Calculated properties

CaSnN2 (R-3m) by DFT (PBEsol) -> elastic constant C<sub>13</sub> 72.48 GPa, elastic constant C<sub>33</sub> 290.7 GPa, elastic constant C<sub>44</sub> 89.40 GPa, isotropic Poisson ratio (VRH) 0.236, aggregate compressional wave velocity V<sub>P</sub> 6.891 km/s, transverse sound velocity v<sub>t</sub> of the polycrystalline aggregate 4.050 km/s
Fe2PtPdNi2 (P4/mmm) by DFT (PBEsol) -> elastic constant C<sub>13</sub> 180.6 GPa, elastic constant C<sub>33</sub> 281.3 GPa, elastic constant C<sub>44</sub> 121.1 GPa, maximum atom-resolved spin moment 2.823 Bohr magnetons, isotropic Poisson ratio (VRH) 0.320, aggregate compressional wave velocity V<sub>P</sub> 5.335 km/s